Compound	Symmetry	System	experiment	Method	Remark	Result
MgCdZnTe3	P63mc	(10-10) surface, 11.6 Å film	-	LDA	-	VBM depth below vacuum 5.5 eV
baddeleyite-type NOTa(010) surface	-	slab thickness = 5.1 Å	bulk NOTa (P21/c): band gap 2.4 eV	r²SCAN+D3(BJ)-ATM	-	calculated band gap 1.0 eV
Ca2SiCO6	R32	Lu substituting for Ca, 1 in 8	-	r2SCAN	doubtful	total magnetization of the cell 0.109 Bohr magnetons; largest on-site spin moment 0.002 Bohr magnetons
CdHgS2	Pmn21	-	-	PBE	-	mean atomic volume 26 A^3/atom